Computed values

crystal & space group & system & functional & result \\
\hline
Ti2MnIn & P4/mmm & - & GGA-PBEsol & calculated band gap E$_{g}$ 0.00 eV \\
In$_{3}$Ga$_{5}$Te$_{4}$Se$_{4}$ & Pm & neutral In-on-Ga antisite defect (next to 1 Ga and 3 Se), 32-atom cell, from the pure elements & r²SCAN+D4 & E$_{f}$ -0.09 eV \\